compound	case	functional	remark	Zn 2p3/2 chemical shift referenced to the substrate's own Zn 2p3/2 line [eV]
ZnO(101̄0) (wurtzite), fluorinated, 11.9 F per square nanometre	surface Zn atom (bonded to 2 F and 2 O, and to Cl of the adsorbate; 1.2 Å below the adsorbate-free surface's top heavy atom) beside reacted AlCl3 (split into AlCl2 (on F and O) and Cl (on Zn)), at a coverage of 0.75/nm²	PBEsol ΔSCF on r2SCAN+rVV10 geometries	its lab check passed, but had no case like this; the surface is metastable, as it has a lower form; other products may be lower	0.40